DFT results

YV6Sn6 (P6/mmm) by r²SCAN+rVV10 => average volume per atom 18.2 Å^3/atom